Formula  Case  Functional  Remark  Result
a-InGaZnO₄ model prepared by cooling at 270 K/ps  O atom (neighbours Ga at 1.83 Å (which has 4 O), Ga at 1.93 Å (5 O), Zn at 1.95 Å (4 O)), sample 4, generated by quenching, no defect introduced  r2SCAN  not checked against measurements; a learned potential made the glass  ΔEB(O 1s, initial state) with respect to the pristine-film O average 0.22 eV
amorphous multicomponent oxide with In, Ga and Zn cations in a mole ratio of 3:1:1  O atom (of a hydroxyl; neighbours In at 2.24 Å (which has 5 O), In at 2.33 Å (6 O), In at 2.37 Å (6 O), Zn at 2.49 Å (5 O); H at 0.972 Å; 0.97 Å from the defect) at interstitial H (charge +1; as a hydroxyl; nearest metals Zn at 2.5 Å, In at 2.7 Å, Zn at 2.7 Å, In at 2.8 Å and Zn at 2.8 Å)  r2SCAN  not checked against measurements; a learned potential made the glass; without the cell's charged background, about 0.2 eV higher per unit of positive charge; with the core hole its sign may differ  ΔEB(O 1s, initial state) with respect to the pristine-film O average 0.41 eV; defect-induced initial-state shift in the O 1s binding energy of the same atom 0.98 eV